First-principles data

At the Boltzmann equation in PET-MAD, on a structure that the potential relaxed and DFT didn't, with Hg's mass set to 134 level, LiHg2InTe4 (I-4) (temperature: 300, mass of: Hg, mass: 134.0) shows a share of the lattice thermal conductivity that is tunnelling between modes at 300 K by the Boltzmann equation in a learned potential, with one element's mass changed of 5.15 %, a share of the heat-carrying phonons' scattering that is by four-phonon collisions at 300 K by the Boltzmann equation in a learned potential, with one element's mass changed of 25.6 %, a free path beyond which half of the heat is carried at 300 K by the Boltzmann equation in a learned potential, with one element's mass changed of 83.9 nm, a lattice thermal conductivity along a at 300 K by the Boltzmann equation in a learned potential, with one element's mass changed of 1.35 W/(m K), a lattice thermal conductivity along b at 300 K by the Boltzmann equation in a learned potential, with one element's mass changed of 1.35 W/(m K) and a lattice thermal conductivity along c at 300 K by the Boltzmann equation in a learned potential, with one element's mass changed of 1.26 W/(m K).
According to Boltzmann equation in PET-MAD, on a structure that the potential relaxed and DFT didn't, with N's mass set to 32, MgGa2GeN4 (I-42m) (temperature: 300, mass of: N, mass: 32.0) has a share of the lattice thermal conductivity that is tunnelling between modes at 300 K by the Boltzmann equation in a learned potential, with one element's mass changed of 0.19 %, a share of the heat-carrying phonons' scattering that is by four-phonon collisions at 300 K by the Boltzmann equation in a learned potential, with one element's mass changed of 2.5 %, a free path beyond which half of the heat is carried at 300 K by the Boltzmann equation in a learned potential, with one element's mass changed of 169.8 nm, a lattice thermal conductivity along a at 300 K by the Boltzmann equation in a learned potential, with one element's mass changed of 66.08 W/(m K), a lattice thermal conductivity along b at 300 K by the Boltzmann equation in a learned potential, with one element's mass changed of 66.08 W/(m K) and a lattice thermal conductivity along c at 300 K by the Boltzmann equation in a learned potential, with one element's mass changed of 66.03 W/(m K).
At the Boltzmann equation in PET-MAD, on a structure that the potential relaxed and DFT didn't, with Cu's mass set to 16 level, CuScO2 (R-3m) (temperature: 300, mass of: Cu, mass: 16.0) shows a share of the lattice thermal conductivity that is tunnelling between modes at 300 K by the Boltzmann equation in a learned potential, with one element's mass changed of 0.61 %, a share of the heat-carrying phonons' scattering that is by four-phonon collisions at 300 K by the Boltzmann equation in a learned potential, with one element's mass changed of 12.4 %, a free path beyond which half of the heat is carried at 300 K by the Boltzmann equation in a learned potential, with one element's mass changed of 98.8 nm, a lattice thermal conductivity along a at 300 K by the Boltzmann equation in a learned potential, with one element's mass changed of 23.55 W/(m K), a lattice thermal conductivity along b at 300 K by the Boltzmann equation in a learned potential, with one element's mass changed of 23.55 W/(m K) and a lattice thermal conductivity along c at 300 K by the Boltzmann equation in a learned potential, with one element's mass changed of 34.58 W/(m K).
At the Boltzmann equation in PET-MAD, on a structure that the potential relaxed and DFT didn't, with Si's mass set to 72.6 level, TiTaIrPtSi2 (Pmm2) (temperature: 300, mass of: Si, mass: 72.6) shows a share of the lattice thermal conductivity that is tunnelling between modes at 300 K by the Boltzmann equation in a learned potential, with one element's mass changed of 0.23 %, a share of the heat-carrying phonons' scattering that is by four-phonon collisions at 300 K by the Boltzmann equation in a learned potential, with one element's mass changed of 2.5 %, a free path beyond which half of the heat is carried at 300 K by the Boltzmann equation in a learned potential, with one element's mass changed of 114.8 nm, a lattice thermal conductivity along a at 300 K by the Boltzmann equation in a learned potential, with one element's mass changed of 23.90 W/(m K), a lattice thermal conductivity along b at 300 K by the Boltzmann equation in a learned potential, with one element's mass changed of 24.18 W/(m K) and a lattice thermal conductivity along c at 300 K by the Boltzmann equation in a learned potential, with one element's mass changed of 20.75 W/(m K).
According to Boltzmann equation in PET-MAD, on a structure that the potential relaxed and DFT didn't, with S's mass set to 79, NiPtS2 (Pmmm) (temperature: 300, mass of: S, mass: 79.0) has a share of the lattice thermal conductivity that is tunnelling between modes at 300 K by the Boltzmann equation in a learned potential, with one element's mass changed of 0.15 %, a share of the heat-carrying phonons' scattering that is by four-phonon collisions at 300 K by the Boltzmann equation in a learned potential, with one element's mass changed of 6.2 %, a free path beyond which half of the heat is carried at 300 K by the Boltzmann equation in a learned potential, with one element's mass changed of 91.7 nm, a lattice thermal conductivity along a at 300 K by the Boltzmann equation in a learned potential, with one element's mass changed of 32.71 W/(m K), a lattice thermal conductivity along b at 300 K by the Boltzmann equation in a learned potential, with one element's mass changed of 38.06 W/(m K) and a lattice thermal conductivity along c at 300 K by the Boltzmann equation in a learned potential, with one element's mass changed of 23.49 W/(m K).
According to Boltzmann equation in PET-MAD, on a structure that the potential relaxed and DFT didn't, with O's mass set to 32, Y2O2Te (I4/mmm) (temperature: 300, grain: 20, mass of: O, mass: 32.0) has a share of the lattice thermal conductivity that is tunnelling between modes at 300 K by the Boltzmann equation in a learned potential, with one element's mass changed of 1.14 %, a share of the heat-carrying phonons' scattering that is by four-phonon collisions at 300 K by the Boltzmann equation in a learned potential, with one element's mass changed of 12.2 %, a free path beyond which half of the heat is carried at 300 K by the Boltzmann equation in a learned potential, with one element's mass changed of 15.6 nm, a lattice thermal conductivity along a at 300 K by the Boltzmann equation in a learned potential, with one element's mass changed of 14.89 W/(m K), a lattice thermal conductivity along b at 300 K by the Boltzmann equation in a learned potential, with one element's mass changed of 14.89 W/(m K) and a lattice thermal conductivity along c at 300 K by the Boltzmann equation in a learned potential, with one element's mass changed of 4.93 W/(m K).
At the Boltzmann equation in PET-MAD, on a structure that the potential relaxed and DFT didn't, with Cu's mass set to 197 level, CaCu2SnO4 (C2/m) (temperature: 300, mass of: Cu, mass: 197.0) shows a share of the lattice thermal conductivity that is tunnelling between modes at 300 K by the Boltzmann equation in a learned potential, with one element's mass changed of 1.00 %, a share of the heat-carrying phonons' scattering that is by four-phonon collisions at 300 K by the Boltzmann equation in a learned potential, with one element's mass changed of 13.0 %, a free path beyond which half of the heat is carried at 300 K by the Boltzmann equation in a learned potential, with one element's mass changed of 61.1 nm, a lattice thermal conductivity along a at 300 K by the Boltzmann equation in a learned potential, with one element's mass changed of 18.08 W/(m K), a lattice thermal conductivity along b at 300 K by the Boltzmann equation in a learned potential, with one element's mass changed of 13.06 W/(m K) and a lattice thermal conductivity along c at 300 K by the Boltzmann equation in a learned potential, with one element's mass changed of 9.09 W/(m K).
At the Boltzmann equation in PET-MAD, on a structure that the potential relaxed and DFT didn't, with S's mass set to 79 level, CuIn2PS2 (I-4m2) (temperature: 300, mass of: S, mass: 79.0) shows a share of the lattice thermal conductivity that is tunnelling between modes at 300 K by the Boltzmann equation in a learned potential, with one element's mass changed of 1.45 %, a share of the heat-carrying phonons' scattering that is by four-phonon collisions at 300 K by the Boltzmann equation in a learned potential, with one element's mass changed of 18.3 %, a free path beyond which half of the heat is carried at 300 K by the Boltzmann equation in a learned potential, with one element's mass changed of 158.2 nm, a lattice thermal conductivity along a at 300 K by the Boltzmann equation in a learned potential, with one element's mass changed of 7.20 W/(m K), a lattice thermal conductivity along b at 300 K by the Boltzmann equation in a learned potential, with one element's mass changed of 7.20 W/(m K) and a lattice thermal conductivity along c at 300 K by the Boltzmann equation in a learned potential, with one element's mass changed of 5.58 W/(m K).
According to Boltzmann equation in PET-MAD, on a structure that the potential relaxed and DFT didn't, with Li's mass set to 17, LiCu2NbSe4 (P-42m) (temperature: 300, mass of: Li, mass: 17.0) has a share of the lattice thermal conductivity that is tunnelling between modes at 300 K by the Boltzmann equation in a learned potential, with one element's mass changed of 1.60 %, a share of the heat-carrying phonons' scattering that is by four-phonon collisions at 300 K by the Boltzmann equation in a learned potential, with one element's mass changed of 21.0 %, a free path beyond which half of the heat is carried at 300 K by the Boltzmann equation in a learned potential, with one element's mass changed of 60.3 nm, a lattice thermal conductivity along a at 300 K by the Boltzmann equation in a learned potential, with one element's mass changed of 5.52 W/(m K), a lattice thermal conductivity along b at 300 K by the Boltzmann equation in a learned potential, with one element's mass changed of 5.52 W/(m K) and a lattice thermal conductivity along c at 300 K by the Boltzmann equation in a learned potential, with one element's mass changed of 1.66 W/(m K).
At the Boltzmann equation in PET-MAD, on a structure that the potential relaxed and DFT didn't, with Li's mass set to 23 level, LiCuO2 (C2/m) (temperature: 300, mass of: Li, mass: 23.0) shows a share of the lattice thermal conductivity that is tunnelling between modes at 300 K by the Boltzmann equation in a learned potential, with one element's mass changed of 3.55 %, a share of the heat-carrying phonons' scattering that is by four-phonon collisions at 300 K by the Boltzmann equation in a learned potential, with one element's mass changed of 26.0 %, a free path beyond which half of the heat is carried at 300 K by the Boltzmann equation in a learned potential, with one element's mass changed of 8.6 nm, a lattice thermal conductivity along a at 300 K by the Boltzmann equation in a learned potential, with one element's mass changed of 3.38 W/(m K), a lattice thermal conductivity along b at 300 K by the Boltzmann equation in a learned potential, with one element's mass changed of 21.16 W/(m K) and a lattice thermal conductivity along c at 300 K by the Boltzmann equation in a learned potential, with one element's mass changed of 4.36 W/(m K).